formula & space group & system & functional & result \\
\hline
PtNiCu2 & C2/m & - & PBEsol & density of states within about 0.2 eV of the Fermi level 0.607 states/eV per atom; mean Fermi velocity 4.571 10⁵ m/s; Drude plasma energy (mean over directions) 5.829 eV; resistivity times mean free path, ρλ (mean over directions) 8.255 10⁻¹⁶ Ω m² \\
rhombohedral Co1 Mn1 Ni6 & R-3m, #166 & at 4 gigapascals & LDA & net moment 0.9 μB/atom \\
rhombohedral Co2 Ni2 Ru1 Si10 & R-3m, #166 & - & SevenNet-l3i5 (machine-learned potential) & elastic constant C44 31.09 GPa \\
TiVSi4 & F222 & -2% biaxial strain in the (100) plane & PBE & volume 13 Å³/atom \\